DFT results

We ran DFT (r2SCAN) on ZrPtGa [P-62m, #189] (remark: not checked against measurements; the lattice has imaginary phonons at 295 K in one or more functionals) and found that its area fraction of open FS sheets is 100 %.
When WNi4 [I4/m] is calculated with DFT (r2SCAN) (remark: not checked against measurements), the area fraction of open FS sheets is 98 % and the Se,closed/SFS (area ratio, closed electron pockets to total Fermi surface) is 2 %.